compound & symmetry & theory & hole mass (harmonic mean over directions) [m_e] & shear modulus (Hill average) [GPa] & Young's modulus (Hill average) [GPa] & Poisson's ratio (Hill average) & longitudinal speed of sound in a polycrystal [km/s] \\
\hline
PbSbO2I & P21/m & DFT-PBEsol & 1.142 & 9.69 & 26.52 & 0.369 & 2.603 \\